First-principles data

Formula	System	Theory	Remark	Adsorption energy (negative if bound) [eV]
H3Si-N(CH3)2 adsorbed on the bare (110) surface of IrO₂	associative (non-dissociative) adsorption at 0.83 nm⁻²	r2SCAN+rVV10	this method missed its lab check; partly dissociated, with a bond stretched by over 18%; the thin slab distorts; at best metastable, as a reacted form is lower in r2SCAN+rVV10	-3.37